Simulation summary

optB88-vdW//rev-vdW-DF2 run on the reaction BHF* → BH* + F* on Mo(110) (remark: the same calculation in rev-vdW-DF2 missed its lab check) finished: Ea from the adsorbed reactant = 1.08 eV
rev-vdW-DF2 run on scission of surface-bound Al(C2H5)3Cl into surface-bound Al(C2H5)2Cl and C2H5 on the Al/Sc termination of Al3Sc(111) (remark: this method missed its lab check) finished: Ea from the adsorbed reactant = 0.43 eV
PBEsol on HSE06 geometries run on bixbyite In2O3 [Ia-3], Ti on In's site next to interstitial O, charge 0, spin 1/2, on the In site with 6 O at a mean 2.19 Å, about C1 symmetry, nucleus: In with 6 O at 2.12 to 2.27 Å, 2.64 Å from the atom with the most spin (remark: this charge is never the stable one; the isotropic part lacks core polarization) finished: ¹¹⁵In isotropic hyperfine constant = -41.8 MHz, axial hyperfine parameter b for indium-115 (with A∥ = a + 2b) = 2.13 MHz
r2SCAN+rVV10 run on porous organosilicate glass (SiCOH) with two methyl groups to three Si (modelled as Si27C18O45H54), reaction Si-CH3 + H2 → Si-H + CH4 of one molecule with one Si-CH3 bond, at one 1.84 Å bond picked as typical, with the attacked Si bonded to 3 O and 1 C, and the leaving C to 3 H and 1 Si at angles of 111°, 111° and 111° to the bond (remark: the glass is a bond-switching model; other bonds change too) finished: ZPE correction to the barrier measured from the separated reactants (free gas and empty glass) = 0.14 eV
r2SCAN meta-GGA run on HfNi2Si2 [I4/mmm], r2SCAN lattice parameters and atomic positions finished: ρ₀λ product along a (constant mean free path approximation) = 11.9 ×10⁻¹⁶ Ω m², resistivity–mean free path product for transport along c, constant-λ approximation = 7.15 ×10⁻¹⁶ Ω m², resistivity-mean free path product ρλ in the constant-λ approximation (from the orientationally averaged conductivity) = 9.73 ×10⁻¹⁶ Ω m²
HSE06 ΔSCF on r2SCAN+rVV10 geometries run on bare α-Al2O3 (0001) substrate, Cl atom (bonded to Si, and to Al of the surface; one of 2 alike) of intact adsorbed SiH2Cl2, coverage = 0.73/nm2 (remark: not checked against measurements; at best metastable, as a reacted form is lower) finished: ΔBE(Cl 2p3/2) vs. Cl bonded to Si in SiH2Cl2(g) = 0.18 eV
PBEsol on HSE06 geometries run on monoclinic HfO2, complex formed by N replacing O and Mg replacing Hf (N_O–Mg_Hf), charge +2, spin 1/2, on the O site with 3 Hf at a mean 2.08 Å, about C1 symmetry, nucleus: Hf with 7 O at 2.07 to 2.26 Å, 3.31 Å from the atom with the most spin (remark: the isotropic part lacks core polarization) finished: isotropic component of the ¹⁷⁷Hf hyperfine tensor = 23.8 MHz, axial part (A∥ − A_iso)/2 of the ¹⁷⁷Hf hyperfine tensor = 2.79 MHz
CCSD(T)//ωB97X-D3(BJ) run on gas-phase dissociative ionization e⁻ + Sc(vinyl)Cl2 → Sc(vinyl)Cl + Cl⁺ + 2 e⁻ (remark: not checked against measurements) finished: thermodynamic energy threshold E_thr at 0 K = 18.27 eV